First-principles data

* LaAg3Al2 [No. 191], geometry optimized at the r²SCAN level: r2SCAN + SOC specific Sharvin conductance, (0001) plane 0.542 ×10¹⁵ S/m², specific Sharvin conductance, (10-10) plane 0.446 ×10¹⁵ S/m², specific Sharvin conductance, (11-20) plane 0.457 ×10¹⁵ S/m², specific Sharvin conductance, (10-11) plane 0.557 ×10¹⁵ S/m²
* Zr2Au2In [P4/mbm], r2SCAN structure: LAK specific Sharvin conductance, (001) plane 0.505 ×10¹⁵ S/m², specific Sharvin conductance, (100) plane 0.314 ×10¹⁵ S/m², specific Sharvin conductance, (110) plane 0.301 ×10¹⁵ S/m², specific Sharvin conductance, (101) plane 0.491 ×10¹⁵ S/m², specific Sharvin conductance, (111) plane 0.472 ×10¹⁵ S/m²
* LaNi [Cmcm], r2SCAN structure, axes a < c < b: r2SCAN + SOC specific Sharvin conductance, (111) plane 0.694 ×10¹⁵ S/m²
* Ir3Ge7-type molybdenum antimonide, geometry optimized at the r²SCAN level: r²SCAN specific Sharvin conductance, (001) plane 0.318 ×10¹⁵ S/m², specific Sharvin conductance, (110) plane 0.332 ×10¹⁵ S/m², specific Sharvin conductance, (111) plane 0.335 ×10¹⁵ S/m²
* K3Au5Tl [Imma], r2SCAN structure, axes a < c < b: r2SCAN + SOC specific Sharvin conductance, (111) plane 0.194 ×10¹⁵ S/m²
* HfCuSi [No. 62], geometry optimized at the r²SCAN level, axis convention b < a < c: r²SCAN specific Sharvin conductance, (111) plane 0.395 ×10¹⁵ S/m²
* Ni2ScAl [No. 225]: r2SCAN + SOC (remark: not checked against measurements) specific Sharvin conductance, (001) plane 0.701 ×10¹⁵ S/m², specific Sharvin conductance, (110) plane 0.833 ×10¹⁵ S/m², specific Sharvin conductance, (111) plane 0.918 ×10¹⁵ S/m², average Sharvin conductance per unit area over all plane orientations 0.830 ×10¹⁵ S/m²
* Na5Sn2 [No. 166], geometry optimized at the r²SCAN level: HSE06 specific Sharvin conductance, (0001) plane 0.169 ×10¹⁵ S/m², specific Sharvin conductance, (10-10) plane 0.230 ×10¹⁵ S/m², specific Sharvin conductance, (11-20) plane 0.228 ×10¹⁵ S/m², specific Sharvin conductance, (10-11) plane 0.230 ×10¹⁵ S/m²